Simulation summary

Calculations on LiTcRu2Si2 (#139) with r²SCAN yield a maximum local moment m_max of 0.98 Bohr magnetons, a magnetization of 0.16 T, a spin polarization ratio at the Fermi energy (absolute value) of 26 % and a lowest energy among non-FM spin configurations, referenced to FM of 14.5 meV per magnetic atom. With HSE06, we obtain for FeF3 (#182) a formation energy per atom of -2.66 eV/atom. In the lab, FeF3 (R-3c) shows a formation enthalpy of -1041.8 kJ/mol (powder, 298.15 K, gas equilibrium measurements). With an optimally tuned hybrid (PBE-based, with a spin-orbit correction), we obtain for Ba5(BO3)3Br (C2221) an excess of the minimum direct energy gap over Eg as predicted by the optimally tuned hybrid of 0.08 eV. Calculations on CoZnGe (Imm2) with r²SCAN yield a formation energy per atom of -0.04 eV/atom.